Ge2 Pd3 Sc2 [C2/m, No. 12] was studied in r2SCAN, where its average interband contribution to Im(ε) in the 800–2500 nm range equals 38.
Within r2SCAN, Al3 Si2 Tb2 [C2/m, No. 12] is found to have an average interband contribution to Im(ε) in the 800–2500 nm range of 31.
Ni4 Sn6 Y1 [I-42m, No. 121] was studied in r2SCAN, where its average interband contribution to Im(ε) in the 800–2500 nm range equals 38.
Within r2SCAN, Al1 Mg3 Sn4 Sr2 [P-4m2, No. 115] is found to have an average interband contribution to Im(ε) in the 800–2500 nm range of 10.
Within r2SCAN, Sc3TiIn4 [P4/mmm] is found to have an average interband contribution to Im(ε) in the 800–2500 nm range of 25.
Within r2SCAN, Rh6 Sb1 W1 [P4/mmm, No. 123] is found to have an average interband contribution to Im(ε) in the 800–2500 nm range of 45.
Ta2W2Ru [I4/mmm] was studied in r2SCAN, where its average interband contribution to Im(ε) in the 800–2500 nm range equals 40.
Au12 In1 Zn3 [P4/mmm, No. 123] was studied in r2SCAN, where its average interband contribution to Im(ε) in the 800–2500 nm range equals 18.